crystal; symmetry; system; theory; remark; result
ordered Fe3Ge0.5Si0.5(001) surface; P4/mmm, no. 123; terminated by a half-occupied layer of FeGe over 2 Fe; DFT (r2SCAN); -; workfunction 4.34 eV
LaAlGe; I4_1md, no. 109; dilute substitutional B impurity at the Ge site (B_Ge); DFT (r2SCAN); -; "enthalpy of solution at saturation 0.78 eV; solute-induced volume change -13.2 Å³ per solute atom"
Sc3RhC4; Immm; (001) surface, ending in Sc over 2 C; DFT (r2SCAN); -; half the trace of the surface stress tensor (tensile positive) 2.1 N/m
YMgAlSe4; Imma, no. 74; substitutional Be impurity at the Al site (Be_Al); r2SCAN+rVV10 with HSE06 band edges; -; "(-/0) CTL above the VBM 0.35 eV; (-/0) CTL below the CBM 1.05 eV"
YTixFe1−xO3 (x = 0.75); Pnma, no. 62; random solid solution; hybrid DFT (HSE06); -; computed VBM–CBM gap 1.77 eV
ordered AgBSe0.5S1.5; C2, no. 5; Ag vacancy (V_Ag), at the defect's most favorable μ limit; r2SCAN with HSE06 band edges; -; defect formation enthalpy with the Fermi energy at midgap -0.55 eV
K3Ge(OH)S3·H2O; P-1; K vacancy, site 2i at 0.25 0.74 0.44, in equilibrium with the phases into which the crystal would decompose; r2SCAN with HSE06 band edges; further charges may be stable; "defect formation energy of the 0 charge state for EF at the valence band edge 1.37 eV; defect formation energy of the -1 charge state for EF at the valence band edge 2.50 eV"
LaIr3Si7(11-23) surface; R-3c, no. 167; terminated by Si over Si and 2 Si; DFT (r2SCAN); -; workfunction 4.47 eV
SrFe2As2; I4/mmm, no. 139; neutral Fe vacancy (V_Fe), Fe-rich; DFT (r2SCAN); -; E_f 0.58 eV
AgCuGa2Te2Se2; C2, no. 5; substitutional vanadium impurity at the Cu site, at the defect's most favorable μ limit; r2SCAN+rVV10 with HSE06 band edges; further charges may be stable; defect formation enthalpy with the Fermi energy at midgap 1.22 eV
ordered Ge0.25Si0.75O2; P3_221, no. 154; substitutional Cl impurity at the O site (Cl_O), 6c site (0.06, 0.85, 0.56); r2SCAN with HSE06 band edges; -; "(0/+) CTL above the VBM 4.28 eV; (0/+) CTL below the CBM 2.69 eV; (-/0) CTL above the VBM 4.66 eV; (-/0) CTL below the CBM 2.31 eV"
Zn3O(SO4)2; P2_1/m, no. 11; substitutional Cu impurity at the Zn site (Cu_Zn), Wyckoff position 2a at (0, 0, 0), chemical potentials most favourable to the defect; r2SCAN with HSE06 band edges; -; "defect formation energy of the +1 charge state for EF at the valence band edge -0.69 eV; defect formation energy of the 0 charge state for EF at the valence band edge 0.21 eV; defect formation energy of the -1 charge state for EF at the valence band edge 3.87 eV"